DFT results

Q: What does DD-PBE0 give for H interstitial in an amorphous In-Ga mixed oxide (In:Ga = 1:1 by moles of metal) (structure 8, 180 atoms per cell, E_F = E_C, μ = ½E(H2)) (remark: a learned potential made the glass; the activation energy is too high, to judge by measurements)?
A: The lowest formation energy plus long-range migration barrier (charge +1) is 0.91 eV.

Q: What does HSE06-D3(BJ)//r2SCAN+rVV10 give for the reaction Hf(CH3)3* + F* + Al(CH3)3(g) → Hf(CH3)4* + AlF(CH3)2(g) at a top Hf atom (originally bonded to 5 F and 1 O) on amorphous HfO2 (6.7 F nm⁻²) (periodic surface cell, 1.19 nm² in area) (remark: not checked against measurements; a state may be metastable; one patch of a glass that a learned potential made; the surface is metastable, as it has a lower form)?
A: The reaction energy of the ligand's uptake is 1.09 eV.

Task: estimate the r2SCAN+rVV10 result for a surface N atom (bonded to 2 Si, and to Al of the adsorbate; 0.3 Å below the adsorbate-free surface's top heavy atom) beside intact adsorbed AlMe2Cl on bare β-Si3N4(0001) (coverage 0.67 per nm²) (remark: the surface is metastable, as it has a lower form; at best metastable, as a reacted form is lower).
Answer: shortest bond length N-Si 1.68 Å, longest bond length N-Si 1.73 Å and bond length N-Al (to the adsorbate) 1.79 Å

Task: estimate the scalar-relativistic MP2 result for an isolated pair of neutral Rb and Hf atoms (lowest electronic state found, relative to the separate atoms) (remark: not checked against measurements; lacks spin-orbit coupling, which matters here).
Answer: interaction energy (1.8 Å apart) 10.27 eV, interaction energy (2 Å apart) 5.273 eV, interaction energy (2.2 Å apart) 2.836 eV, interaction energy (2.4 Å apart) 1.586 eV, interaction energy (2.6 Å apart) 0.958 eV and interaction energy (2.8 Å apart) 0.606 eV

Q: What does r2SCAN-D4//ωB97X-D3(BJ) give for the reaction NbO(NH2)3(g) + e⁻ → Nb(NH2)3⁻(g) + O(g) (remark: not checked against measurements; a structure keeps a stray imaginary mode; a ground state's spin is unsure)?
A: The thermochemical threshold energy at 0 K is 7.91 eV.

Task: estimate the r2SCAN+rVV10 result for a free-standing (001) slab of polar orthorhombic (Pca21) Hf0.5Zr0.5O2 with 6 cation layers (polar axis c, Hf and Zr in alternate planes, with 1 × (O replaced by N on the positive face and O replaced by F on the negative face) per 26 Å² cell) (remark: not checked against measurements; the k-mesh can miss a band edge).
Answer: electron affinity (from the bulk band edge, polarization's positive face) 3.51 eV and electron affinity (from the bulk band edge, polarization's negative face) 3.06 eV

Q: What does HSE06 on r2SCAN geometries give for an In atom (bonded to 6 O; 3.60 Å from the defect) at interstitial H (charge -1; as H on metal; nearest metals Ga at 1.6 Å, Zn at 1.8 Å, Ga at 3.0 Å, Zn at 3.2 Å and Ga at 3.3 Å) in amorphous InGaZnO4 with a low mass density of 5.24 g cm⁻³ (remark: such values missed their lab check, which had only other elements; a learned potential made the glass; usually not the lowest form at this charge; the sign means little, as η is near 1)?
A: The quadrupole coupling C_Q of ¹¹⁵In is -152 MHz.

Task: estimate the r2SCAN+rVV10 result for the clean α-Al2O3(0001) surface with an adsorbed Pd_2 cluster (lowest in energy among the flat-lying isomers) (remark: the flat form isn't level).
Answer: shortest Pd-Pd distance within the cluster 2.53 Å, shortest distance to a surface O atom 2.09 Å, net Bader charge on the cluster -0.18 e, net Hirshfeld spin moment on the cluster 0.1 μB and adhesion energy against the free cluster frozen in this shape (positive if bound) 2.83 eV

Task: estimate the scalar-relativistic Hartree-Fock result for a pair of neutral Ne and Cr atoms in vacuum (different orbitals for different spins, lowest state found) (remark: unlike r2SCAN's).
Answer: net number of unpaired spins (0.5 Å apart) 2, net number of unpaired spins (0.6 Å apart) 2, net number of unpaired spins (0.7 Å apart) 2 and net number of unpaired spins (1.6 Å apart) 4

Task: estimate the ωB97M-V//ωB97X-D3(BJ) result for gaseous BCl2(AsH3) (name: (arsine)dichloroboron) (remark: not checked against measurements).
Answer: vertical ionization energy 6.44 eV, adiabatic ionization energy 5.88 eV, vertical electron affinity 0.21 eV, adiabatic electron affinity 1.27 eV and anion vertical detachment energy 2.20 eV

Task: estimate the ωB97M-V//ωB97X-D3(BJ) result for the gas-phase ion-pair formation e⁻ + SiMe3(NHtBu) → SiMe3⁻ + NHtBu⁺ (rearranged) + e⁻ (remark: not checked against measurements).
Answer: thermochemical threshold energy at 0 K 8.44 eV

Q: What does B2GP-PLYP-D3(BJ)//ωB97X-D3(BJ) give for gaseous Hf(EtCp)(NMe2) (name: (dimethylamido)(ethylcyclopentadienyl)hafnium) (remark: not checked against measurements; spin-contaminated)?
A: The vertical electron affinity is 0.20 eV, the adiabatic electron affinity is 0.33 eV and the anion vertical detachment energy is 0.36 eV.

Q: What does r2SCAN give for the Al vacancy on Al-terminated C2/m CuAl(110) (ideal cut, lowest-energy termination, cell with β = 125°) (remark: not checked against measurements; a lower form of the defect may exist; this ideal face wouldn't be stable in equilibrium; the path runs obliquely to this direction)?
A: The Vineyard attempt frequency (across [1-10]) is 46 THz and the magnitude of the saddle's imaginary frequency (across [1-10]) is 2.1 THz.

Q: What does LAK on r2SCAN geometries give for an O atom (bonded to 1 In and 2 Ga; 3.83 Å from the defect) at an O vacancy holding one H (charge +1; as H on metal; the missing O was bonded to 2 Ga and 1 Zn; nearest metals Ga at 1.9 Å, Zn at 1.9 Å, Ga at 2.4 Å, Ga at 2.4 Å and Ga at 3.4 Å) in amorphous InGaZnO_x (In/Ga/Zn molar ratio 2/1/1) (remark: such values missed their lab check; a learned potential made the glass; the sign means little, as η is near 1)?
A: The quadrupole coupling C_Q of ¹⁷O is -4.36 MHz.

Task: estimate the r2SCAN+rVV10 result for O-deficient, Sm-doped monoclinic Hf0.5Zr0.5O2 (P21/c), 18.8% of cation sites holding Sm and 4.69% of O sites empty for charge neutrality (zero stress, one Hf13Zr13Sm6O61 special quasirandom structure (SQS)).
Answer: mean Born effective charge of Sm 4.00 e, mean Born effective charge of Hf 5.14 e, mean Born effective charge of Zr 5.13 e and mean Born effective charge of O -2.58 e

Task: estimate the harmonic transition-state theory on rev-vdW-DF2 result for dissociation of adsorbed MoOCl into MoCl* and O* on Si-terminated Mo5Si3(110) (remark: this method missed its lab check on barriers; the saddle has no imaginary mode on a rigid slab).
Answer: log10 of the forward rate constant in s⁻¹ (200 °C) 11.0, log10 of the forward rate constant in s⁻¹ (300 °C) 11.5, log10 of the forward rate constant in s⁻¹ (400 °C) 11.7 and log10 of the backward rate constant in s⁻¹ (300 °C, per site at unit coverages) 8.6

Task: estimate the B2GP-PLYP-D3(BJ)//ωB97X-D3(BJ) result for the gas-phase ion-pair formation e⁻ + Rh(MeCp)2 → Rh(MeCp)⁺ + MeCp⁻ + e⁻ (remark: not checked against measurements).
Answer: thermochemical threshold energy at 0 K 8.72 eV

Q: What does HSE06-D3(BJ)//r2SCAN+rVV10 give for the reaction [C4H11O2Si]* + Mo(CO)6 → [C4H11O2Si]Mo(CO)5* + CO at a full inhibitor layer of butyltrihydroxysilane (bound by Si(nBu)(OH)3 + H* → SiC4H11O2* + H2O; 2.8 per nm²) on a-SiO2 with a surface OH coverage of 4.1 per nm² (1.45 nm² of surface per supercell) (remark: not checked against measurements; one patch of a glass that a learned potential made; the separated products may be too high; the slab has a lower form)?
A: The reaction energy (from the separated reactants to the separated products) is 0.41 eV.

Q: What does r2SCAN give for the Ti-N pair (Ti on Cu's site and interstitial N) in Cu (Fm-3m) (108-site supercell, 1.83 Å apart, sharing 4 host neighbours, N beside 5 Cu)?
A: The shortest N-Cu distance is 1.94 Å.

Q: What does rev-vdW-DF2 give for C_S in free-standing puckered monolayer SnS (remark: an unsure charge correction; such values missed their lab check)?
A: The transition level above valence band (-1/-2) is 1.17 eV, the transition level below conduction band (-1/-2) is 0.34 eV and the transition level relative to the vacuum level (-1/-2) is -3.63 eV.

Task: estimate the PBEsol result for polar orthorhombic ZrO2 (space group Pca2₁) (monodomain (101) film at a biaxial strain of 0%, Voigt axes set with 1 on the long axis and 3 on the polarization vector counted from the fluorite structure) (remark: not checked against measurements).
Answer: piezoelectric constant e33 -1.56 C/m², piezoelectric constant e31 -1.57 C/m², piezoelectric constant e32 -1.80 C/m², piezoelectric constant e15 -0.26 C/m² and piezoelectric constant e24 0.78 C/m²

Task: estimate the r2SCAN result for a Ca substitutional on Sn in cassiterite (tin dioxide) (q = -2).
Answer: on-site force constant of Ca (softest direction) 9.2 eV/Å², on-site force constant of Ca (intermediate direction) 15.9 eV/Å² and on-site force constant of Ca (stiffest direction) 18.2 eV/Å²

Task: estimate the r2SCAN-D4/SMD//B3LYP-D4 result for the aqueous cleavage of the Si-C bond of Si(OSiH3)2(OH)-CH3 (a cluster model of a low-k organosilicate) by acid hydrolysis with H3O⁺ (3 further explicit waters, etchant at 1 mol/L, dissociative path) (remark: this method missed its lab check; probably too high, as the hydronium must stay beside the bond).
Answer: Gibbs energy barrier at 25 °C (largest rise from the reactants or any minimum reached first) 177.8 kJ/mol and log10 of the Eyring rate per bond in s⁻¹ (25 °C, 1 mol/L of etchant) -18.3

Q: What does ωB97M-V//ωB97X-D3(BJ) give for the gas-phase abstraction SiH2Cl2 + SiCl3 → SiH2Cl + SiCl4?
A: The Eckart tunneling factor at the highest transition state (100 °C) is 1.1, the Eckart tunneling factor at the highest transition state (200 °C) is 1.1, the Eckart tunneling factor at the highest transition state (300 °C) is 1.1 and the Eckart tunneling factor at the highest transition state (400 °C) is 1.

Task: estimate the r2SCAN result for w-ZnO:Ca with Ca at 50% of cation sites (zero stress, single Zn24Ca24O48 SQS, lowest-energy unconstrained switching path found, 48 f.u. reversed) (remark: not checked against measurements).
Answer: switching barrier 13.0 meV per formula unit

Q: What does PBEsol (partly with r2SCAN force constants) + T-matrix and Boltzmann transport give for a Sb substitutional on Ga in corundum-type gallium oxide (neutral defect, directionally averaged) (remark: the same calculation in r2SCAN missed its lab check)?
A: The lattice thermal conductivity at 300 K (1e17 defects/cm³) is 15.2 W/(m K), the lattice thermal conductivity at 300 K (1e18 defects/cm³) is 15.2 W/(m K), the lattice thermal conductivity at 300 K (1e19 defects/cm³) is 14.9 W/(m K), the lattice thermal conductivity at 300 K (1e20 defects/cm³) is 13.0 W/(m K) and the lattice thermal conductivity at 300 K (1e21 defects/cm³) is 8.12 W/(m K).

Q: What does HSE06 give for interstitial O in a non-crystalline In-Ga-Zn mixed oxide (In:Ga:Zn = 3:1:1 by moles of metal) (peroxo site (q = 0 geometry), O(1)–In 2.11/2.11 Å, O(2)–Zn 2.06 Å, O(2)–In 2.15 Å, E_F = E_CBM, vs. ½O2) (remark: a learned potential made the glass; not checked against measurements, and a related check on crystals missed; a single hole may be bound too weakly; one site in one model; a lower form of another sort isn't counted)?
A: The formation energy (charge -1) is 0.65 eV.

Task: estimate the a mean-field microkinetic model on optB88-vdW//rev-vdW-DF2 (worse than guessing on published processes) result for thermal atomic layer deposition of iridium on Ir(211) from the CpIr(CO)₂ precursor and N2H4 co-reactant (doses: 10 Pa for 2 s then 100 Pa for 10 s, with 5 s purges) (remark: this model missed its lab check; every site acts as a step edge in the model; the precursor already loosens a ligand as it lands; the model has no sink for the precursor's carbon, so any that stays limits growth; no sign that the precursor is stable).
Answer: highest temperature of the ALD window (scanned from 50 to 400 °C) 400 °C

Q: What does optB88-vdW//rev-vdW-DF2 give for the reaction Ni(Me-amd)* + O* → Ni* + CH3NC(CH3)(O)NCH3* on Ni(111) (Me-amd: N,N'-dimethylacetamidinate) (remark: the same calculation in rev-vdW-DF2 missed its lab check)?
A: The activation barrier from the separately adsorbed reactants is 2.03 eV.

Task: estimate the r2SCAN + harmonic transition-state theory on rescaled RPBE geometries and vibrations result for B migration by the interstitial mechanism in Co (P63/mmc) (ferromagnetic, in the fastest direction, within the (001) plane, under 1 bar each of B2H6 and H2, as if the solution stayed dilute and no compound formed) (remark: the same calculation in RPBE missed its lab check on diffusivities; this functional tends to overestimate metals' moments; beyond the dilute limit, so only a formal value).
Answer: log10 of the permeability in atoms/(m s) (400 °C) 15.6 and log10 of the permeability in atoms/(m s) (800 °C) 20.5

Q: What does r2SCAN+rVV10 give for polar orthorhombic (Pca21) ZrO2 with Ti on 6.25% of the cation sites (Zr30Ti2O64 SQS supercell, one configuration, matched to the polar phase's (001) plane at +3% biaxial strain, own lowest-energy orientation) (remark: not checked against measurements)?
A: The energy relative to the polar Pca21 film is -19.0 meV per formula unit.

Q: What does r2SCAN+rVV10 give for B1-phase GaN with Zn occupying 8.33% and Zr occupying 8.33% of cation sites (zero stress, one Ga40Zn4Zr4N48 special quasirandom structure (SQS)) (remark: not checked against measurements)?
A: The lattice constant a is 4.264 Å.